| Crystal | Symmetry | Case | Method | Remark | Result |
|---|---|---|---|---|---|
| OH-terminated 4H-SiC(0001) with one OH per surface Si | - | reaction O-H* + TiCl4 → O-TiCl3* + HCl (first ligand exchange), lateral cell size 0.98 nm² | HSE06-D3(BJ)//r2SCAN+rVV10 with a ωB97M-V cluster correction | not checked against measurements; on the hexagonally stacked one of this polytype's two terraces | pre-reaction adsorption energy (negative = energetically favorable) -0.51 eV; E(separated products) − E(separated reactants) -0.55 eV; reaction energy from isolated reactants to adsorbed products (before desorption) -0.88 eV; energy cost of releasing the product molecule from the surface into the gas phase 0.33 eV |
| B-Nb2O5 | C2/c | interstitial Cr | r2SCAN with HSE06 band edges | a lower state may be missing; a further charge may be stable | q<sub>max</sub> (stable charge states) 6 e; lowest thermodynamically stable charge state 0.00 e |
| ZrHfO<sub>4</sub> | Pc | Sb<sub>Hf</sub> defect, polar orthorhombic phase, Hf and Zr in alternate (001) planes, charge 0, spin 1/2, about C1 symmetry, nucleus: O with 2 Zr at 2.16 to 2.27 Å, 1 Sb at 2.17 Å and 1 Hf at 2.25 Å, 2.17 Å from the atom with the most spin | HSE06 | this charge is never the stable one | N<sub>p</sub>↑ − N<sub>p</sub>↓ in the atom's PAW sphere 0.094 electrons |
| the reaction HCOOH* → COOH* + H* on Ru(10-15) precovered with 1.8 (EtCp) per nm² | - | 1.69 nm² cell | r2SCAN+rVV10//rev-vdW-DF2 | the same calculation in rev-vdW-DF2 missed its lab check on clean surfaces' barriers; the saddle is mainly another motion than the bond's breaking | reverse E<sub>a</sub> relative to isolated adsorbed products 0.93 eV |
| a-In–Ga–Zn–O with cation ratio In:Ga:Zn = 3:1:1 | - | O atom (bonded to 3 In and 1 Ga at 1.93 to 2.30 Å), quenched structure 5, no defects | HSE06 on r2SCAN geometries | such values missed their lab check; a learned potential made the glass | ¹⁷O quadrupolar coupling constant C_Q 1.79 MHz |
| (2×1)-reconstructed Si(100) carrying one Cl on every dimer atom | - | etch step (*O)2(*SiCl)SiCl + Cl(g) → (*O)2SiCl2 + *SiCl• (Cl• breaking the Si-Si dimer bond; O inserted in two of its back bonds), A = 1.18 nm² per surface cell | r2SCAN+rVV10 | - | ZPE(TS) − ZPE(adsorbed state) -0.02 eV |
| fluorinated monoclinic HfO2(-111), with 18.3 F per nm² | - | C atom (bonded to 3 H and C; one of 4 alike) of intact adsorbed SiH3(NiPr2), coverage 0.76 per nm² | r2SCAN ΔSCF on r2SCAN+rVV10 geometries | not checked against measurements; the surface is metastable, as it has a lower form; a bond of the surface opens | C 1s core-level shift (CLS) from the line of C with bonds to 3 H and to C in gas-phase SiH<sub>3</sub>(NiPr<sub>2</sub>) -0.23 eV; initial-state contribution to the C 1s core-level shift relative to C bonded to 3 H and C in gas-phase SiH<sub>3</sub>(NiPr<sub>2</sub>) 0.69 eV; C 1s BE shift due to final-state effects (ref. C bound to 3 H and C in SiH<sub>3</sub>(NiPr<sub>2</sub>) vapour) -0.92 eV |
| Cr adatom on freestanding pristine 1H-MoS<sub>2</sub> monolayer, biaxially stretched by 4% | - | - | rev-vdW-DF2 on r2SCAN+rVV10 geometries | not checked against measurements; assumes that the spin changes freely | E<sub>b</sub> for penetration through the sheet, from the landing site 1.35 eV |
| amorphous SiO<sub>2</sub> with 4.1 OH/nm² | - | band of the symmetric C-H stretch of CH2 bonded to two C (mixed with the symmetric C-H stretch of CH3 bonded to C; one mode per cell) at the reacting site before the step O-H* + O-Si(nPr)Cl2* → (O)2Si(nPr)Cl* + HCl (earlier: Si(nPr)Cl3 binds at O-H and loses Cl as HCl), A<sub>cell</sub> = 1.5 nm² | rev-vdW-DF2 | not checked against measurements; one small patch, and a learned potential made the glass | IR intensity per cell from the dynamic dipole normal to the surface 0.6 km/mol |
| monoclinic ZrO<sub>2</sub> | P2<sub>1</sub>/c | V<sub>O</sub>-Ge<sub>Zr</sub>, charge +1, spin 1/2, on the O site with 3 Zr at a mean 2.09 Å, about C1 symmetry, nucleus: O with 1 Ge at 1.82 Å and 2 Zr at 2.07 to 2.18 Å, 1.82 Å from the atom with the most spin | PBEsol on HSE06 geometries | this charge is never the stable one | ¹⁷O Fermi contact term -38.2 MHz; uniaxial hyperfine constant b of the oxygen-17 nucleus (A∥ = a + 2b) -11.6 MHz; ¹⁷O NQCC -3.60 MHz; Voronoi spin population of the atom 0.076 electrons |
| one Ta atom on free-standing pristine monolayer 1H-MoS2, at 2% biaxial tension | - | at the transition state for passing through | r2SCAN+rVV10 | - | deformation energy of the sheet 7.74 eV |
| clean Ir(111) | - | band of the antisymmetric Ru-C stretch of CH bonded to two C and Ru (mixed with the skeletal bend at CH bonded to two C and Ru; 2 modes per cell) at the reacting site after the step RuCp2 → Ru(C5H5)* + C5H5*, A<sub>cell</sub> = 1.0 nm² | r2SCAN+rVV10 | the product may have lower forms | d<sub>avg</sub> of the bonds involved in the stretching mode 2.234 Å; Cartesian IFC between the bonded atoms in the bond direction 4.1 eV/Å²; contribution of the assigned motion to the band 65 % |
| reconstructed clean β-Si<sub>3</sub>N<sub>4</sub>(0001) surface after adsorption of 9.3 HF molecules per nm² | - | A = 1.50 nm² per surface cell | r2SCAN+rVV10 | a rebuilt layer, which a real surface needn't reach; from a provisional projection | average ICOHP per intact Si–N backbond prior to modification, for raised surface Si coordinated to 3 added F -9.89 eV; mean ICOHP after surface treatment for the intact silicon–nitrogen back bonds of a lifted surface Si attached to 3 added F -6.18 eV |
| Co diffusion along the coherent interface of Cu(111) with two sheets of h-BN | - | 1:1 lattice match, 0° rotation, strains of 0.7% and 0.7% in BN | RPBE+D4 | the same calculation in r2SCAN missed its lab check; an idealized interface; its electronic state is unsure; its dispersion energy is unsure | energy difference between the Co interstitial or interstitialcy and the most stable state of Co there 1.20 eV |
| the aqueous cleavage of the Si-O bond of Si(OH)2F-OSiH3 (a cluster model of SiO2) by HF2⁻ | - | 2 further explicit waters, etchant at 1 mol/L, associative path | r2SCAN-D4/SMD//B3LYP-D4 | this method missed its lab check; no saddle was found, so a constrained structure stands in for it | G(TS3, Si-O breaking) − ΣG(isolated reactants) at 25 °C 22.7 kJ/mol |
| Co | P6<sub>3</sub>/mmc | substrate-free layer, 0.79 nm thick, parallel to the (0001) plane, thickness: 4 atomic layers, top-side adsorbate: ordered O at 9.6 atoms/nm², temperature: 300 K, transport direction: [11-20] | RPBE on rescaled PBEsol geometries | not checked against measurements | ballistic conductance per unit width G/W 8.32 G₀/nm; Sharvin conductance per unit cross section G<sub>Sh</sub>/A 0.794 ×10¹⁵ S/m²; specific ballistic conductance (G/A) divided by its bulk value 0.745; conductivity normalised by its bulk value at the same constant τ 0.519; percentage of ballistic conductance carried by majority-spin electrons 33 % |
| initially bare tetragonal SrTiO3(001), SrO-ended, after adsorbing 9.9 HBr per nm² | - | 1.21 nm² cell | r2SCAN+rVV10 | a lower structure may exist; a rebuilt layer, which a real surface needn't reach | average Bader charge before modification on lifted surface Sr bonded to 5 added Br 1.61 e; mean Bader charge on the modified surface, lifted Sr bonded to 5 added Br 1.60 e |
| the aqueous cleavage of the Si-O bond of Si(OH)F2-OSiH3 (a cluster model of SiO2) by acetic acid | - | 3 further explicit waters, etchant at 1 mol/L, associative path | PBE0-D3(BJ)/SMD//B3LYP-D4 | this method missed its lab check | G<sub>rel</sub> of the product complex (25 °C, reference: infinitely separated reactants) 44.8 kJ/mol |
| initially clean rutile TiO<sub>2</sub>(110) with 7.8 adsorbed HBr molecules per nm² | - | A = 1.15 nm² per surface cell | r2SCAN+rVV10 | a rebuilt layer, which a real surface needn't reach; sensitive to the slab's thickness | total number of ruptured back bonds in the cell 4 |
| gaseous Nb(OEt)3 | - | name: triethoxoniobium | binary-encounter-Bethe (BEB) theory on G0W0 levels//ωB97X-D3(BJ) | not checked against measurements | maximum total EI cross section 29.8 Å²; energy of the electron-impact ionisation cross-section maximum 74 eV |
| CH<sub>3</sub>CH<sub>2</sub>CHCH<sub>2</sub> adsorbed on the Rh(100) surface | - | - | r2SCAN+rVV10//rev-vdW-DF2 | the same calculation in rev-vdW-DF2 missed its lab check | chemisorption or physisorption energy (negative if bound) -1.83 eV; energy of formation from CH<sub>4</sub>(g) and H<sub>2</sub>(g) 2.06 eV |
| hydroxylated α-Al2O3(0001), with 15.3 bridging OH per nm² | - | C atom (in C2H5Al; bonded to 2 H and Al) of the adsorbed product of the step O-AlMe2* + O → O-AlMe(CH2)* + OH (earlier: AlMe3 monomer binds at O-H and loses Me as CH4), coverage 0.73 per nm² | r2SCAN ΔSCF on r2SCAN+rVV10 geometries | not checked against measurements; the product may have lower forms; less sure, as electrons probably drifted into a level that the hole pulls down; about the mean of a spin-split line | C 1s binding energy shift relative to C bonded to 3 H and Al in gas-phase trimethylaluminum -1.45 eV; final-state (screening) contribution to the C 1s core-level shift relative to C bonded to 3 H and Al in gaseous AlMe3 -1.07 eV |
| wurtzite AlN | - | N<sub>i</sub>-Ga<sub>Al</sub>, charge-state-specific ground-state geometry | DD-r2SCAN | not checked against measurements | minimum eigenvalue of the elastic dipole tensor P(q = +1), electron chemical potential at the VBM (positive for a defect that expands the host) 11.7 eV; middle eigenvalue of the elastic dipole tensor, charge state +1, E<sub>F</sub> at the valence band maximum (positive for lattice expansion) 15.7 eV; highest principal component of the elastic dipole tensor, P<sub>max</sub> (charge state +1, Fermi level at the valence band maximum, positive for expansion of the host) 26.1 eV |
| amorphous In-Ga-O with In:Ga = 1:1 | - | O atom (bonded to 1 In and 2 Ga; 3.18 Å from the defect) at an O vacancy with one H 3.3 Å away (charge -1; as H on metal; the missing O was bonded to 1 In and 2 Ga; the metals nearest to the vacant site are In at 1.5 Å, Ga at 1.7 Å, Ga at 2.7 Å, Ga at 3.5 Å and In at 3.7 Å) | HSE06 on r2SCAN geometries | such values missed their lab check; a learned potential made the glass; metals trap two of the electrons, and in HSE06 such forms are almost never as stable as charge +1 | ¹⁷O quadrupolar coupling constant C_Q 4.52 MHz |